Computed values

PBEsol ΔSCF on r2SCAN+rVV10 geometries gives a surface Zn atom (bonded to F, and to C of the adsorbate; 0.4 Å above the adsorbate-free surface's top heavy atom) beside reacted GaMe3 (split into C2H6Ga (on F and O) and CH3 (on Zn)) on fluorinated wurtzite ZnO(10-10) (F coverage 11.9 nm⁻²) (adsorption density 0.75 nm⁻²) (remark: its lab check passed, but had no case like this; the surface is metastable, as it has a lower form; other products may be lower) a Zn 2p3/2 CLS relative to the substrate component of 1.34 eV.